DFT results

Nb2RuCo3 (R-3m)
functional: r2SCAN
lattice constant a: 4.767 angstrom
lattice constant c: 12.04 angstrom
mass per unit volume: 9.751 g/cm^3
mean NN distance: 2.530 angstrom
average bond length from Ru to its 6 closest atoms: 2.433 angstrom

Au3Ag7Sn (P3m1)
functional: vdW-DF2
average DOS within approximately ±0.4 eV of the Fermi level: 0.296 states/eV per atom

Bi5SbSe2Te7 (Cm), isolated sheet, thickness 1 layer
functional: rVV10
conduction band minimum below the vacuum level: 4.74 eV

Ti2Nb2NiCu3 (Pmm2)
functional: r2SCAN
theoretical band-gap energy: 0.00 eV

Ag2CuPO4 (P1), neutral O vacancy (V_O) (site 3 of 4), 32-atom supercell, referenced to the pure elements
functional: PBEsol
energy of formation: 3.21 eV

CoAu2CuSn4(11-20) surface (P3m1), t_film = 10.3 Å
functional: r2SCAN+rVV10
remark: doubtful: it includes the strain energy of another functional's geometry
surface energy γ: 1.17 J m-2

Mg6CrS8 (Fm-3m), neutral interstitial O atom (O_i), 30-atom supercell, referenced to the pure elements
functional: PBEsol
energy of formation: -1.15 eV

Sc2Mn3Zn3Cd (Cm)
functional: PBEsol
average DOS within approximately ±0.4 eV of the Fermi level: 0.745 states/eV per atom

InGa3Al3Sb7 (Imm2), neutral Al on the Ga site (Al_Ga) (site 3 of 3), supercell of 28 atoms
functional: SOGGA11-X
theoretical max. energy gap near E_F: 2.560 eV
theoretical E_LUMO − E_HOMO: 2.560 eV

InGaNAs(11-20) surface (R3m), t_film = 9.3 Å
functional: PBEsol
conduction band minimum below the vacuum level: 4.48 eV

Hf5ZrRu6 (Cmmm)
functional: PBEsol
Debye characteristic temperature from elastic data: 358.6 K

Ni3AsS, (010) surface slab, film thickness ~13 Å, plane indexed on the ordered lattice, Te replacing the outermost S atoms
functional: r2SCAN
average DOS within approximately ±0.2 eV of the Fermi level: 0.670 states/eV per atom

Al6AsP5 (R3)
functional: PBEsol
directional harmonic mean hole mass ⟨1/m_h*⟩⁻¹: 0.419 mₑ
median of the energy distribution of optical transitions: 4.579 eV

CsPbAs(010) surface (R3m), t_film = 15.3 Å
functional: HSE06
theoretical minimum direct band gap: 1.016 eV

Fe8Pt (I4/mmm)
functional: vdW-DF2
remark: doubtful: it includes the strain energy of another functional's geometry
ΔH_f: 0.06 eV per atom

BaSrLa2Ti4O12 (I4/mmm)
functional: r2SCAN
atomic volume: 12.3 Å³ per atom